| Formula | Case | Theory | Remark | Result |
|---|---|---|---|---|
| amorphous InGaZnO4 | O atom (bonded to 1 In, 1 Ga and 2 Zn; to 1 In, 1 Ga and 1 Zn without the defect; 3.73 Å from the defect) at an O vacancy holding one H (charge -1; as H on metal; the missing O was bonded to 1 In, 1 Ga and 1 Zn; nearest metals In at 1.8 Å, Zn at 1.9 Å, Ga at 2.1 Å, In at 2.7 Å and In at 3.5 Å) | HSE06 on r2SCAN geometries | such values missed their lab check; a learned potential made the glass; it may ionize in a larger cell; metals trap two of the electrons, and in HSE06 such forms are almost never as stable as charge +1 | ¹⁷O quadrupole coupling C_Q (eQV_zz/h) -2.34 MHz |
| amorphous In-Ga oxide (In:Ga = 1:2) | O atom (bonded to 2 In and 1 Ga; 3.95 Å from the defect) at interstitial H (charge +1; as a hydroxyl; nearest metals Ga at 2.3 Å, In at 2.5 Å, In at 2.5 Å, Ga at 2.7 Å and Ga at 2.9 Å) | HSE06 on r2SCAN geometries | such values missed their lab check; a learned potential made the glass | ¹⁷O quadrupole coupling C_Q (eQV_zz/h) 3.46 MHz |
| amorphous phase of In-Ga-Zn-O with 10:1:1 cation stoichiometry | O atom (bonded to 4 In; 3.47 Å from the defect) at interstitial H (charge -1; as H on metal; nearest metals In at 1.9 Å, In at 2.0 Å, Ga at 2.8 Å, Ga at 3.0 Å and In at 3.1 Å) | DFT-r2SCAN | such values missed their lab check; a learned potential made the glass; usually not the lowest form at this charge | ¹⁷O quadrupole coupling C_Q (eQV_zz/h) 2.29 MHz; EFG tensor asymmetry 0.71 |
| amorphous In-Ga-Zn oxide (In:Ga:Zn = 2:2:1) | O atom (bonded to 1 In and 2 Ga at 1.82 to 2.34 Å), defect-free, quenched sample 7 | HSE06 on r2SCAN geometries | such values missed their lab check; a learned potential made the glass | ¹⁷O quadrupole coupling C_Q (eQV_zz/h) -4.91 MHz |
| amorphous phase of In-Ga-Zn-O with 1:3:2 cation stoichiometry | O atom (bonded to 1 Ga and 2 Zn at 1.87 to 2.04 Å), quenched sample no. 7, free of defects | r2SCAN with semicore states | such values missed their lab check; a learned potential made the glass | ¹⁷O quadrupole coupling C_Q (eQV_zz/h) 1.97 MHz |
| amorphous phase of In-Ga-Zn-O with 2:1:1 cation stoichiometry | O atom (bonded to 2 In and 2 Ga; to 1 In and 2 Ga without the defect; 3.02 Å from the defect) at an O vacancy holding one H (charge -1; as H on metal; the missing O was bonded to 1 In, 1 Ga and 2 Zn; nearest metals In at 1.8 Å, Zn at 2.0 Å, Zn at 2.3 Å, Ga at 2.7 Å and Ga at 3.5 Å) | HSE06 on r2SCAN geometries | such values missed their lab check; a learned potential made the glass; it may ionize in a larger cell; metals trap two of the electrons, and in HSE06 such forms are almost never as stable as charge +1 | ¹⁷O quadrupole coupling C_Q (eQV_zz/h) 3.63 MHz |
| amorphous phase of In-Ga-Zn-O with 4:2:3 cation stoichiometry | O atom (bonded to 1 In and 2 Ga at 1.85 to 2.19 Å), quenched sample no. 5, free of defects | DFT-r2SCAN | such values missed their lab check; a learned potential made the glass | ¹⁷O quadrupole coupling C_Q (eQV_zz/h) 4.77 MHz; EFG tensor asymmetry 0.20 |
| amorphous In-Ga-Zn oxide (In:Ga:Zn = 5:1:6) | O atom (bonded to 1 In, 1 Ga and 1 Zn at 1.88 to 2.15 Å), defect-free, quenched sample 4 | HSE06 on r2SCAN geometries | such values missed their lab check; a learned potential made the glass; the sign means little, as η is near 1 | ¹⁷O quadrupole coupling C_Q (eQV_zz/h) 4.76 MHz |
| amorphous indium zinc oxide with an atomic In:Zn ratio of 1:3 | O atom (neighbours Zn at 1.94 Å (which has 4 O), Zn at 2.05 Å (5 O), In at 2.09 Å (5 O), In at 2.24 Å (5 O); 2.53 Å from the defect) at interstitial H (charge -1; as H on metal; nearest metals Zn at 1.6 Å, Zn at 1.8 Å, In at 2.2 Å, Zn at 2.6 Å and Zn at 3.4 Å) | HSE06 on r2SCAN geometries | such values missed their lab check; a learned potential made the glass; usually not the lowest form at this charge; includes a lasting rearrangement of the glass | ¹⁷O quadrupole coupling C_Q (eQV_zz/h) -2.45 MHz; EFG tensor asymmetry 0.28 |
| amorphous indium zinc oxide with an atomic In:Zn ratio of 5:1 | O atom (bonded to 3 In; 3.55 Å from the defect) at an O vacancy (charge 0; the missing O was bonded to 3 In; nearest metals In at 1.9 Å, In at 2.5 Å, In at 2.5 Å, In at 3.1 Å and In at 3.3 Å) | HSE06 on r2SCAN geometries | such values missed their lab check; a learned potential made the glass; it may ionize in a larger cell | ¹⁷O quadrupole coupling C_Q (eQV_zz/h) 3.84 MHz |
| amorphous phase of In-Ga-Zn-O with 1:1:2 cation stoichiometry | O atom (bonded to 4 In; 2.86 Å from the defect) at an O vacancy holding two H (charge 0; as two H on metals; the missing O was bonded to 2 In and 2 Zn; nearest metals Zn at 1.8 Å, In at 2.2 Å, In at 2.4 Å, Zn at 3.0 Å and Ga at 3.4 Å) | LAK on r2SCAN geometries | such values missed their lab check; a learned potential made the glass; the sign means little, as η is near 1 | ¹⁷O quadrupole coupling C_Q (eQV_zz/h) 0.97 MHz |
| amorphous phase of In-Ga-Zn-O with 5:1:3 cation stoichiometry | O atom (bonded to 3 In and 1 Zn; 2.99 Å from the defect) at interstitial H (charge +1; as a hydroxyl; nearest metals Zn at 2.3 Å, Zn at 2.6 Å, In at 2.6 Å, In at 2.6 Å and Ga at 2.8 Å) | LAK on r2SCAN geometries | such values missed their lab check; a learned potential made the glass; the sign means little, as η is near 1 | ¹⁷O quadrupole coupling C_Q (eQV_zz/h) 1.66 MHz |
| glassy In2O3 | O atom (bonded to 4 In; 2.67 Å from the defect) at interstitial H (charge -1; as H on metal; nearest metals In at 1.9 Å, In at 1.9 Å, In at 2.7 Å, In at 2.7 Å and In at 3.4 Å) | LAK on r2SCAN geometries | such values missed their lab check; a learned potential made the glass; usually not the lowest form at this charge; includes a lasting rearrangement of the glass | ¹⁷O quadrupole coupling C_Q (eQV_zz/h) 3.43 MHz |
| amorphous Ga-Zn oxide (Ga:Zn = 1:5) | O atom (bonded to 1 Ga and 3 Zn at 1.82 to 2.08 Å), defect-free, quenched sample 2 | r2SCAN with semicore states | such values missed their lab check; a learned potential made the glass | ¹⁷O quadrupole coupling C_Q (eQV_zz/h) -2.69 MHz |